Task: estimate the HSE12s result for FeRu3Zn12 (Amm2) (remark: doubtful: it includes the strain energy of another functional's geometry).
Answer: RuZn3–FeZn3 mixing energy (I4/mmm endmembers as reference) -51.59 meV/atom